| Crystal | Symmetry | Functional | Magnetization M [μ_B/atom] |
|---|---|---|---|
| Ga$_3$C | P-3m1 | DFT (r2SCAN) | 0.00 |